C16H6CuN8 (space group P-1) by r²SCAN+rVV10 → absorptive part of the interband relative permittivity at 3 eV 0.00, absorptive part of the interband relative permittivity at 5 eV 2.9
tetragonal YZr$_{2}$N$_{3}$ (space group I4/mmm, No. 139) by r2SCAN → absorptive part of the interband relative permittivity at 3 eV 2.0, absorptive part of the interband relative permittivity at 5 eV 5.4
tetragonal HfZrNi$_{2}$Cu$_{2}$In$_{2}$ (space group P$\bar{4}$m2, No. 115) by r2SCAN → absorptive part of the interband relative permittivity at 0.5 eV 6.5, absorptive part of the interband relative permittivity at 0.75 eV 37, absorptive part of the interband relative permittivity at 1 eV 39, absorptive part of the interband relative permittivity at 1.25 eV 29, absorptive part of the interband relative permittivity at 1.5 eV 23, absorptive part of the interband relative permittivity at 2 eV 13
Ga3Bi (space group P4mm) by r2SCAN → absorptive part of the interband relative permittivity at 3 eV 15, absorptive part of the interband relative permittivity at 5 eV 3.1
Ir2CrGe (space group I4/mmm) by r2SCAN → absorptive part of the interband relative permittivity at 0.5 eV 27, absorptive part of the interband relative permittivity at 0.75 eV 25, absorptive part of the interband relative permittivity at 1 eV 21, absorptive part of the interband relative permittivity at 1.25 eV 23, absorptive part of the interband relative permittivity at 1.5 eV 28, absorptive part of the interband relative permittivity at 2 eV 34
orthorhombic MgPt$_{2}$Al$_{5}$ (space group Immm, No. 71) by r2SCAN → absorptive part of the interband relative permittivity at 3 eV 12, absorptive part of the interband relative permittivity at 5 eV 7.4
orthorhombic Ca$_{2}$Al$_{3}$ (space group Fdd2, No. 43) by r2SCAN → absorptive part of the interband relative permittivity at 3 eV 9.5, absorptive part of the interband relative permittivity at 5 eV 4.5
tetragonal Sr$_{2}$RhPd$_{3}$As$_{4}$ (space group P$\bar{4}$m2, No. 115) by r2SCAN → absorptive part of the interband relative permittivity at 0.5 eV 60, absorptive part of the interband relative permittivity at 0.75 eV 37, absorptive part of the interband relative permittivity at 1 eV 28, absorptive part of the interband relative permittivity at 1.25 eV 22, absorptive part of the interband relative permittivity at 1.5 eV 20, absorptive part of the interband relative permittivity at 2 eV 9.0
tetragonal YPt$_{2}$Ag (space group I4/mmm, No. 139) by r2SCAN → absorptive part of the interband relative permittivity at 3 eV 13, absorptive part of the interband relative permittivity at 5 eV 7.6
monoclinic Ba$_{2}$Ga$_{3}$Bi$_{2}$ (space group C2/m, No. 12) by r²SCAN+rVV10 → absorptive part of the interband relative permittivity at 3 eV 15, absorptive part of the interband relative permittivity at 5 eV 6.4
Y3IrPtAl2Sn2 (space group Amm2) by r2SCAN → absorptive part of the interband relative permittivity at 3 eV 14, absorptive part of the interband relative permittivity at 5 eV 8.9
monoclinic Pd$_{2}$Cu$_{5}$Ag$_{2}$ (space group C2/m, No. 12) by r2SCAN → absorptive part of the interband relative permittivity at 3 eV 8.4, absorptive part of the interband relative permittivity at 5 eV 4.8
tetragonal BaSrCa$_{2}$Au (space group P4/mmm, No. 123) by r2SCAN → absorptive part of the interband relative permittivity at 3 eV 4.0, absorptive part of the interband relative permittivity at 5 eV 2.5
La5GeBi4 (space group I4/m) by r²SCAN+rVV10 → absorptive part of the interband relative permittivity at 0.5 eV 16, absorptive part of the interband relative permittivity at 0.75 eV 14, absorptive part of the interband relative permittivity at 1 eV 12, absorptive part of the interband relative permittivity at 1.25 eV 11, absorptive part of the interband relative permittivity at 1.5 eV 9.1, absorptive part of the interband relative permittivity at 2 eV 8.7
tetragonal La$_{5}$Au$_{4}$In (space group P4/mmm, No. 123) by r2SCAN → absorptive part of the interband relative permittivity at 0.5 eV 73, absorptive part of the interband relative permittivity at 0.75 eV 38, absorptive part of the interband relative permittivity at 1 eV 28, absorptive part of the interband relative permittivity at 1.25 eV 23, absorptive part of the interband relative permittivity at 1.5 eV 19, absorptive part of the interband relative permittivity at 2 eV 18
Zr4CuSnC2 (space group P-6m2, No. 187) by r2SCAN → absorptive part of the interband relative permittivity at 0.5 eV 63, absorptive part of the interband relative permittivity at 0.75 eV 38, absorptive part of the interband relative permittivity at 1 eV 38, absorptive part of the interband relative permittivity at 1.25 eV 28, absorptive part of the interband relative permittivity at 1.5 eV 16, absorptive part of the interband relative permittivity at 2 eV 17
NiAuSe2 (space group R-3m) by r2SCAN → absorptive part of the interband relative permittivity at 0.5 eV 11, absorptive part of the interband relative permittivity at 0.75 eV 9.8, absorptive part of the interband relative permittivity at 1 eV 15, absorptive part of the interband relative permittivity at 1.25 eV 22, absorptive part of the interband relative permittivity at 1.5 eV 12, absorptive part of the interband relative permittivity at 2 eV 10
rhombohedral LaAu$_{9}$In$_{2}$ (space group R$\bar{3}$m, No. 166) by r2SCAN → absorptive part of the interband relative permittivity at 0.5 eV 136, absorptive part of the interband relative permittivity at 0.75 eV 66, absorptive part of the interband relative permittivity at 1 eV 36, absorptive part of the interband relative permittivity at 1.25 eV 25, absorptive part of the interband relative permittivity at 1.5 eV 20, absorptive part of the interband relative permittivity at 2 eV 13
tetragonal Ti$_{2}$Ni$_{2}$Al (space group P4$_{2}$/mnm, No. 136) by r2SCAN → absorptive part of the interband relative permittivity at 3 eV 15, absorptive part of the interband relative permittivity at 5 eV 9.0
tetragonal La$_{2}$ScMgO (space group P4/mmm, No. 123) by r2SCAN → absorptive part of the interband relative permittivity at 3 eV 8.5, absorptive part of the interband relative permittivity at 5 eV 3.4
orthorhombic In$_{3}$Ga$_{11}$ (space group Immm, No. 71) by r2SCAN → absorptive part of the interband relative permittivity at 3 eV 7.1, absorptive part of the interband relative permittivity at 5 eV 1.5
Ti4Al3 (space group P6/mmm) by r2SCAN → absorptive part of the interband relative permittivity at 0.5 eV 82, absorptive part of the interband relative permittivity at 0.75 eV 59, absorptive part of the interband relative permittivity at 1 eV 42, absorptive part of the interband relative permittivity at 1.25 eV 33, absorptive part of the interband relative permittivity at 1.5 eV 31, absorptive part of the interband relative permittivity at 2 eV 20
IrZn4 (space group C2/c) by r2SCAN → absorptive part of the interband relative permittivity at 0.5 eV 42, absorptive part of the interband relative permittivity at 0.75 eV 34, absorptive part of the interband relative permittivity at 1 eV 32, absorptive part of the interband relative permittivity at 1.25 eV 33, absorptive part of the interband relative permittivity at 1.5 eV 30, absorptive part of the interband relative permittivity at 2 eV 19
tetragonal PtAg$_{3}$ (space group P4/mmm, No. 123) by r2SCAN → absorptive part of the interband relative permittivity at 3 eV 7.9, absorptive part of the interband relative permittivity at 5 eV 4.5
orthorhombic Sr$_{2}$SnN (space group Cmcm, No. 63) by r²SCAN+rVV10 → absorptive part of the interband relative permittivity at 3 eV 8.6, absorptive part of the interband relative permittivity at 5 eV 5.4
hexagonal YPd$_{3}$Ge$_{2}$ (space group P6$_{3}$/mmc, No. 194) by r2SCAN → absorptive part of the interband relative permittivity at 3 eV 9.1, absorptive part of the interband relative permittivity at 5 eV 7.2
ZrIn3 (space group I4/mmm) by r2SCAN → absorptive part of the interband relative permittivity at 3 eV 27, absorptive part of the interband relative permittivity at 5 eV 9.3
tetragonal La$_{9}$Mg$_{5}$Ni$_{4}$ (space group P4/mmm, No. 123) by r2SCAN → absorptive part of the interband relative permittivity at 3 eV 11, absorptive part of the interband relative permittivity at 5 eV 4.5
potassium graphite (KC$_{8}$) by r2SCAN → absorptive part of the interband relative permittivity at 3 eV 0.21, absorptive part of the interband relative permittivity at 5 eV 2.2
tetragonal Sc$_{2}$NiZnC (space group P4/mmm, No. 123) by r2SCAN → absorptive part of the interband relative permittivity at 3 eV 10, absorptive part of the interband relative permittivity at 5 eV 5.8
tetragonal Mg$_{4}$PdCu (space group I422, No. 97) by r2SCAN → absorptive part of the interband relative permittivity at 3 eV 5.9, absorptive part of the interband relative permittivity at 5 eV 2.9
orthorhombic LaCoGa$_{2}$ (space group Cmcm, No. 63) by r2SCAN → absorptive part of the interband relative permittivity at 3 eV 16, absorptive part of the interband relative permittivity at 5 eV 8.7